First-principles data

Compound; Symmetry; System; Method; Remark; Result
amorphous SiO2 surface with 1.4 free OH/nm²; -; "etch step (*O)2SiF2 + HF(g) → (*O)SiF3 + *OH (HF breaking the Si-O back bond, with a neighbouring group of the surface as the proton's relay; once the site has reacted with 1 HF), at the silicon atom that originally has 1.58 and 1.58 Å Si-F bonds and 1.59 and 1.60 Å Si-O bonds, losing the 1.60 Å bond, 1.45 nm² per cell"; HSE06-D3(BJ)//r²SCAN+rVV10; "not checked against measurements; one patch of a glass that a learned potential made; one site of one small amorphous model; the surface is metastable, as it has a lower form"; "E_ads = E(surface + reactant) − E(surface) − E(reactant) -0.41 eV; net energy change from non-interacting reactants to product at the preferred site among those tested -0.55 eV"
clean Si(001)-2×1; -; "band of the symmetric Si-C stretch of CH bonded to three Si (mixed with the Si-P stretch of PH2 bonded to Si; one mode per cell) at the reacting site after the step PH3(g) → PH2* + H* (at the two atoms of one dimer (bare Si and bare C)), 2.4 nm² cell"; r²SCAN+rVV10; "not checked against measurements; the product may have lower forms; less sure, as it couples to atoms that were held"; IR intensity per cell with the field normal to the surface 5.6 km/mol
bare Ir(111); -; reaction W(CO)6 → W(CO)5* + CO* (dissociative adsorption), 1.02 nm² cell; rev-vdW-DF2//r²SCAN+rVV10; "not checked against measurements; other bonds change too"; reaction energy relative to the separated reactants -2.56 eV
copper; Fm-3m, #225; cleavage fracture on a (100) plane decorated with In_Cu substitutional defects, In coverage 3.92 atoms nm⁻² or 1 per 4 primitive 1×1 cells, no net cell charge, cleavage through a 1.79 Å interlayer gap; r²SCAN; not checked against measurements; ideal work of separation to form two relaxed surfaces 2.70 J m-2
am-Ga2O3; -; "O atom (bonded to 3 Ga; 2.56 Å from the defect) at an O vacancy (charge +2; the missing O was bonded to 3 Ga; nearest metals Ga at 2.4 Å, Ga at 2.7 Å, Ga at 2.8 Å, Ga at 3.0 Å and Ga at 3.0 Å)"; LAK on r²SCAN geometries; "such values missed their lab check; a learned potential made the glass"; ¹⁷O C_Q 3.29 MHz
amorphous In-Ga-Zn oxide (In:Ga:Zn = 1:1:4); -; "O atom (bonded to 1 In and 3 Zn; 2.95 Å from the defect) at an O vacancy holding one H (charge -1; as H on metal; the missing O was bonded to 1 In and 3 Zn; nearest metals Zn at 1.7 Å, Zn at 1.9 Å, Zn at 2.0 Å, In at 2.4 Å and Zn at 3.6 Å)"; r²SCAN; "not checked against measurements; a learned potential made the glass; it may ionize in a larger cell; metals trap two of the electrons, and in HSE06 such forms are almost never as stable as charge +1; includes a lasting rearrangement of the glass; without the cell's charged background, about 0.2 eV higher per unit of positive charge; with the core hole its sign may differ"; "initial-state O 1s binding energy relative to the average for oxygen in the defect-free film 0.02 eV; ΔEB(O 1s, initial state) with respect to the same site in the defect-free cell -0.15 eV"
AlSb (F-43m) at a substitutional Mg doping level of 5.4×10²⁰ cm⁻³ (Al-site dopant fraction x = 3.12%); -; regular array of uncharged dopant atoms, r2SCAN+rVV10-optimized cell of the undoped host, spin-orbit effects omitted; HSE06 on r²SCAN geometries; not checked against measurements; "E_VBM − EF 0.166 eV; depth of the Fermi level below the CBM 1.865 eV"
amorphous InGaO_x (In/Ga = 2/1); -; "In atom (bonded to 6 O; 3.51 Å from the defect) at interstitial H (charge -1; as a hydroxyl; nearest metals In at 2.4 Å, In at 2.5 Å, In at 2.5 Å, In at 2.9 Å and Ga at 3.2 Å)"; r²SCAN; "not checked against measurements; a learned potential made the glass; it may ionize in a larger cell; metals trap two of the electrons, and in HSE06 such forms are almost never as stable as charge +1; includes a lasting rearrangement of the glass; without the cell's charged background, about 0.2 eV higher per unit of positive charge; with the core hole its sign may differ"; "initial-state In 1s binding energy relative to the average for indium in the defect-free film 0.06 eV; ΔEB(In 1s, initial state) with respect to the same site in the defect-free cell 0.21 eV"
gas-phase reaction MoH2(O)Cl2 + H2 → MoH3(O)Cl + HCl; -; -; PW6B95-D3(BJ)//ωB97X-D3(BJ); the same calculation in ωB97M-V missed its lab check on transition metals' reaction enthalpies; enthalpy change of the reaction at 298 K 81.4 kJ/mol
one additional Br atom incorporated in an amorphous Ru50Ta50 matrix; -; ensemble average over cells, tunneling effects ignored; r²SCAN + harmonic transition-state theory; "not checked against measurements; a site's energy may be too low, if the glass itself settled; a most stable site has a host atom moved to another place, and a lower one may have been missed; the chain of hops may not join up in DFT; for H in metallic glasses such barriers are mostly above the measured ones; a learned potential made the glass; may be off by several orders of magnitude"; "base-10 logarithm of the diffusivity in m²/s at 25 °C -52.2; base-10 logarithm of the diffusivity in m²/s at 100 °C -43.1; base-10 logarithm of the diffusivity in m²/s at 400 °C -27.1"
beryllium-doped Hf0.5Zr0.5O2 in the polar Pca2_1 phase, Be on 3.12% of cation sites with compensating V_O on 1.56% of O sites; -; 0% biaxial strain relative to the polar phase's (111) plane, lowest-energy orientation for this phase, one Zr16Hf15BeO63 SQS cell; r²SCAN+rVV10; -; "cell volume divided by the number of cation sites 33.58 Å³; average in-plane normal stress, (σ1 + σ2)/2, tension positive 0.3 GPa"
amorphous GaZnO_x (Ga/Zn = 5/1); -; "O atom (bonded to 3 Ga; 2.39 Å from the defect) at interstitial H (charge +1; as a hydroxyl; nearest metals Ga at 2.3 Å, Ga at 2.4 Å, Ga at 2.7 Å, Ga at 2.9 Å and Ga at 3.1 Å)"; HSE06 on r²SCAN geometries; "such values missed their lab check; a learned potential made the glass"; ¹⁷O C_Q 6.11 MHz
gallium(III) arsenide; -; Si-on-Ga substitution adjacent to a vacancy on the As sublattice (Si_Ga–V_As), charge +1, spin 1/2, about Cs symmetry, nucleus: Ga with 3 As at 2.49 to 2.59 Å, 3.73 Å from the atom with the most spin, mean of 2 alike; r²SCAN on HSE06 geometries; this charge is never the stable one; net spin within the atom's Voronoi cell 0.044 electrons
reaction Ni(Me-amd)2(g) + BH3(g) → Ni(s) + BH2N(C(CH3)(NCH3))(CH3)(g) + HMe-amd(g); -; HMe-amd: N,N'-dimethylacetamidine, Me-amd: N,N'-dimethylacetamidinate; ωB97M-V with measured sublimation enthalpies; this method missed its lab check; ΔH_298K for the reaction -2.87 eV
CH3OH(a) → CH3O(a) + H(a) on Ru(0001) precovered with 1.3 2,4-dimethylpentadienyl/nm²; -; 1.59 nm² cell, dmpd: 2,4-dimethylpentadienyl; harmonic transition-state theory on rev-vdW-DF2; "this method missed its lab check on clean surfaces' barriers; any barrier to entering the layer is left out"; log10 of the unblocked reaction probability per gas-surface encounter at 300 °C (no blocking by the layer) -1.4
an O vacancy near the interface of SiO2 on Si(001) (model 3); -; 2.0 Å into the amorphous SiO2 from interface 1, total charge +1, reaction: among the atoms of Si-H-Si, a step that breaks Si-H and forms Si-Si and O-H; HSE06 + transition-state theory with a kT/h prefactor; "one path at one site in one model; a more direct path may be much lower; not checked against measurements"; "log₁₀ of the forward reaction rate (s⁻¹) including zero-point energy at 125 °C -20.6; log₁₀ of the forward reaction rate (s⁻¹) including zero-point energy at 400 °C -6.7"
wurtzite AlN; P63mc; Li on Al's site next to S on N's site, charge -1, atom: Al with 3 N at 1.86 to 1.87 Å and 1 S at 2.18 Å, 2.2 Å from the defect; HSE06 ΔSCF on r²SCAN geometries; such values missed their lab check, which had only other elements; Al 2p core-level shift relative to the perfect crystal -0.32 eV
gas-phase oxidative addition NbCp(CO)3 + SiH2Cl2 → Nb(SiH2Cl)CpCl(CO)3; -; -; ωB97M-V//ωB97X-D3(BJ); this method missed its lab check on transition metals' reaction enthalpies; "enthalpy change of the reaction at 298 K -117.3 kJ/mol; reaction free energy ΔG at 100 °C and 1 bar -49.0 kJ/mol; reaction free energy ΔG at 200 °C and 1 bar -30.6 kJ/mol; reaction free energy ΔG at 300 °C and 1 bar -12.4 kJ/mol; reaction free energy ΔG at 400 °C and 1 bar 5.7 kJ/mol"
am-In2O3; -; "O atom (bonded to 3 In; 3.13 Å from the defect) at interstitial H (charge -1; as H on metal; nearest metals In at 1.9 Å, In at 2.0 Å, In at 2.8 Å, In at 3.3 Å and In at 3.6 Å)"; r²SCAN; "such values missed their lab check; a learned potential made the glass; usually not the lowest form at this charge"; "¹⁷O C_Q 5.00 MHz; electric-field-gradient (EFG) asymmetry η 0.33"
surface-hydroxylated anatase TiO2(001) (4.7 OH_t/nm²); -; "O atom (in C3H8O2Ti; bonded to H and Ti; accepting an H bond from O, donating an H bond to O) of the adsorbed product of the step (O)2Ti(OiPr)2* + H2O → (O)2Ti(OH)(OiPr)* + iPrOH (earlier: Ti(OiPr)4 binds at O-H and loses OiPr as iPrOH, then the grafted group loses OiPr as iPrOH to another O-H), surface coverage 0.78 nm⁻²"; r²SCAN ΔSCF on r²SCAN+rVV10 geometries; "not checked against measurements; the real surface's full reconstruction is left out; the product may have lower forms"; "XPS chemical shift of O 1s vs. O bonded to 2 H in H2O(g) -3.35 eV; initial-state contribution to the O 1s core-level shift relative to O bonded to 2 H in gas-phase H2O 0.24 eV; screening term in ΔEB(O 1s) relative to O bound to 2 H in H2O(g) -3.59 eV"
adsorbate-free Mo(110); -; O atom (bonded to H and C, and to Mo of the surface) of intact adsorbed 2,2,6,6-tetramethyl-3,5-heptanedione (enol), surface coverage 0.65 nm⁻²; RPBE ΔSCF on r²SCAN+rVV10 geometries; not checked against measurements; core-level O 1s binding-energy shift (relative to O bonded to H and C in gaseous Hthd, after adding the adsorbate-free surface's work function) -0.20 eV
the gas-phase abstraction Al(CH3CH(CH3)O)(CH3)2 + NH2 → Al(CH3CH(CH2)O)(CH3)2 + NH3; -; -; PBE0-D3(BJ)//ωB97X-D3(BJ); -; enthalpy change of the reaction at 298 K -20.5 kJ/mol
SiH2(NHtBu)2 adsorbed on bare wurtzite ZnO(10-10); -; coverage 0.54 per nm², reacted: split into SiC8H21N2 (on O and Zn) and H (on Zn), 1 Si-H bond opened; r²SCAN+rVV10; "not checked against measurements; other products may be lower"; reaction energy for chemisorption from the gas, with reaction at the surface (negative = exothermic) -3.17 eV
diamond-cubic Ge; Fd-3m; interstitial C, at the measured lattice, charge +1, spin 1/2, about C2v symmetry, nucleus: Ge with 4 Ge at 2.39 to 2.45 Å, 3.53 Å from the atom with the most spin, mean of 2 alike; DD-PBE0 on HSE06 geometries; the isotropic part lacks core polarization; "a_iso(⁷³Ge) -13.2 MHz; b(⁷³Ge) (hyperfine tensor with A∥ = a + 2b) -2.47 MHz"